Computed values

| formula | system | method | remark | result |
|---|---|---|---|---|
| an O vacancy near the interface of HfO2/SiO2 on Si0.5Ge0.5(001) strained to Si | 0.1 Å into the amorphous SiO2 from interface 1, the upper (001) face of Si0.5Ge0.5 against SiO2, at a site bonded to 2 Si, Fermi level at the VBM of Si0.5Ge0.5, against O2 molecules | DFT (r2SCAN) | one site in one model; not converged with the cell's size; not checked against measurements | E<sub>f</sub> (q = -2) 7.83 eV |
| BCl adsorbed on the W(110) surface | - | rev-vdW-DF2 | this method missed its lab check | reaction energy to form it from the gases BH<sub>3</sub>, HCl and H<sub>2</sub> -2.63 eV |
| SiH<sub>2</sub>SiH<sub>2</sub> adsorbed on the (111) facet of NiSi<sub>2</sub> with Si as the terminating layer | - | rev-vdW-DF2 | this method missed its lab check | E<sub>f</sub> (vs. SiH<sub>4</sub>(g), H<sub>2</sub>(g)) -1.01 eV |
| C adatom on Ru(0001) already carrying 11.8 F atoms/nm² | in-plane cell area 1.02 nm² | rev-vdW-DF2 | this method missed its lab check on clean surfaces | E<sub>f</sub> (vs. CH<sub>4</sub>(g), H<sub>2</sub>(g)) 2.58 eV; adsorption energy difference from the bare surface (positive if weaker) 1.48 eV |
| CH<sub>2</sub>CHCHC adsorbed on the Rh(211) surface | - | RPBE//rev-vdW-DF2 | the same calculation in rev-vdW-DF2 missed its lab check | E<sub>f</sub> (vs. CH<sub>4</sub>(g), H<sub>2</sub>(g)) 4.27 eV |
| Cl on O's site in amorphous In-Ga-Zn oxide (In:Ga:Zn = 2:1:2) | at an O site originally bonded to Ga at 1.80 Å, Zn at 1.96 Å, In at 2.10 Å, Fermi level at the conduction band minimum, against ½Cl2 and ½O2 | HISS | a learned potential made the glass; not checked against measurements; one site in one model | E<sub>f</sub> (q = +1) 2.53 eV; E<sub>f</sub> (q = -1) 5.84 eV |
| one F atom replacing one O atom in a-InGaZnO<sub>4</sub> | O site, original bond lengths 1.83 Å (Ga), 1.93 Å (Zn), 1.96 Å (Zn), Fermi energy at the CBM, relative to ½F<sub>2</sub> and ½O<sub>2</sub> | hybrid DFT (HSE06) | a learned potential made the glass; not checked against measurements; one site in one model | E<sub>f</sub> (q = +1) -0.86 eV |
| an O vacancy near the interface of amorphous HfO2 on amorphous InGaZn4O7 | 0.2 Å into the amorphous HfO2 from interface 1, at a site bonded to 2 Hf + 1 Zn, Fermi level at the VBM of amorphous InGaZn4O7, against O2 molecules | HISS | one site in one model; the defect moves or rebonds away from this site; a lower structure may be missing; not checked against measurements | E<sub>f</sub> (q = +2) -4.22 eV |
| CH3C(O)2CHC(CH3)O adsorbed on Co(0001) | - | rev-vdW-DF2 | this method missed its lab check | reaction energy to form it from the gases CH<sub>4</sub>, H<sub>2</sub>O and H<sub>2</sub> 4.53 eV |
| SiFI adsorbed on the (131) surface of C54-phase TiSi<sub>2</sub> with mixed Si/Ti termination (lattice parameters a < b < c) | - | optB88-vdW//rev-vdW-DF2 | the same calculation in rev-vdW-DF2 missed its lab check; some starts fell apart, so it may be short-lived | formation energy with HF(g), SiH<sub>4</sub>(g), HI(g) and H<sub>2</sub>(g) as reference species -3.77 eV |
| Al(CH<sub>3</sub>CH(CH<sub>2</sub>)CH<sub>3</sub>)Cl adspecies on (110)-oriented CoAl ending in a mixed Al/Co layer | - | optB88-vdW//rev-vdW-DF2 | the same calculation in rev-vdW-DF2 missed its lab check | E<sub>form</sub> using solid Al and CH<sub>4</sub>, HCl and H<sub>2</sub> gases as references -0.64 eV |
| cyclo[C(CH<sub>2</sub>CH<sub>3</sub>)(SiCl<sub>2</sub>)CHCHCHCH]* on Si-terminated IrSi(011) (lattice axes b < a < c) | - | RPBE//rev-vdW-DF2 | the same calculation in rev-vdW-DF2 missed its lab check | formation energy with CH<sub>4</sub>(g), SiH<sub>4</sub>(g), HCl(g) and H<sub>2</sub>(g) as reference species 5.86 eV |
| hydrogen interstitial close to the amorphous Al<sub>2</sub>O<sub>3</sub>/amorphous InGaZnO<sub>4</sub> interface | 0.8 Å from interface 1 in a-InGaZnO<sub>4</sub>, bonded to 1 O for q = +1 and to 1 Ga + 1 Zn for q = -1, E<sub>F</sub> at the VBM of a-InGaZnO<sub>4</sub>, relative to H<sub>2</sub> molecules | HISS | one site in one model; not checked against measurements | E<sub>f</sub> (q = +1) -4.30 eV; E<sub>f</sub> (q = -1) 4.86 eV |
| self-trapped holes (a peroxide at charge +2) in amorphous In-Zn oxide (In:Zn = 5:1) | on atoms within a few Å of an O site at the top of the valence band, originally bonded to Zn at 1.97 Å, Zn at 1.98 Å, In at 2.18 Å, Zn at 2.19 Å, In at 2.61 Å, Fermi level at the conduction band minimum, against the perfect film | DD-PBE0 | a learned potential made the glass; not checked against measurements, and a related check on crystals missed; one site in one model | E<sub>f</sub> (q = +2) 2.41 eV |
| NH adsorbate on the aluminum-terminated (001) face of θ-CuAl<sub>2</sub> | - | rev-vdW-DF2 | this method missed its lab check | E<sub>f</sub> (vs. NH<sub>3</sub>(g), H<sub>2</sub>(g)) -1.33 eV |
| AlH(CH<sub>3</sub>)<sub>2</sub>F adsorbed on the (110) facet of Al<sub>3</sub>Ta with Al as the terminating layer | - | rev-vdW-DF2 | this method missed its lab check | E<sub>form</sub> using solid Al and CH<sub>4</sub>, HF and H<sub>2</sub> gases as references -1.82 eV |
| CH3CNCH3 adsorbed on Al/Ni-terminated NiAl(110) | - | RPBE//rev-vdW-DF2 | the same calculation in rev-vdW-DF2 missed its lab check | reaction energy to form it from the gases CH<sub>4</sub>, NH<sub>3</sub> and H<sub>2</sub> 4.11 eV |
| SiF<sub>3</sub> adsorbed on Si-precovered Mo(321) with 16.2 Si atoms per nm² | in-plane cell area 1.11 nm² | r2SCAN+rVV10//rev-vdW-DF2 | the same calculation in rev-vdW-DF2 missed its lab check on clean surfaces | reaction energy to form it from the gases HF, SiH<sub>4</sub> and H<sub>2</sub> -4.58 eV; adsorption energy difference from the bare surface (positive if weaker) 1.24 eV |
| CH<sub>2</sub>CCCHCHCH adsorbed on IrAl(110) exposing both Al and Ir atoms | - | r2SCAN+rVV10//rev-vdW-DF2 | the same calculation in rev-vdW-DF2 missed its lab check | E<sub>f</sub> (vs. CH<sub>4</sub>(g), H<sub>2</sub>(g)) 7.09 eV |
| Mo(HF)(NH)F<sub>3</sub>(ads) on β-Mo<sub>2</sub>N(001) (Mo/N-term.) | - | r2SCAN+rVV10//rev-vdW-DF2 | the same calculation in rev-vdW-DF2 missed its lab check | E<sub>form</sub> using solid Mo and HF, NH<sub>3</sub> and H<sub>2</sub> gases as references -5.74 eV |
| CH3CO adsorbed on Si-terminated CoSi2(111) | - | RPBE//rev-vdW-DF2 | the same calculation in rev-vdW-DF2 missed its lab check | reaction energy to form it from the gases CH<sub>4</sub>, H<sub>2</sub>O and H<sub>2</sub> 2.51 eV |
| CHCHCHCHCH adsorbed on the (110) facet of Mo<sub>5</sub>Si<sub>3</sub> with Si as the terminating layer | - | r2SCAN+rVV10//rev-vdW-DF2 | the same calculation in rev-vdW-DF2 missed its lab check | E<sub>f</sub> (vs. CH<sub>4</sub>(g), H<sub>2</sub>(g)) 5.56 eV |
| Ir(CH<sub>2</sub>CHCH<sub>2</sub>)(CH<sub>2</sub>CHCH) adsorbed on the Ir(111) surface | - | RPBE//rev-vdW-DF2 | the same calculation in rev-vdW-DF2 missed its lab check | formation energy w.r.t. Ir(s) + CH<sub>4</sub>(g) + H<sub>2</sub>(g) 6.97 eV |
| cyclo[C(CH)CCHCHCH]* on Si-terminated PtSi(011) (lattice axes b < a < c) | - | optB88-vdW//rev-vdW-DF2 | the same calculation in rev-vdW-DF2 missed its lab check | E<sub>f</sub> (vs. CH<sub>4</sub>(g), H<sub>2</sub>(g)) 6.54 eV |